Computed values

We ran HISS on InLuSe$_{2}$ in R3m (-0.5% isotropic strain within the (0001) plane) and found that its lowest zone-center optical phonon frequency (negative if imaginary) is 38.44 cm⁻¹.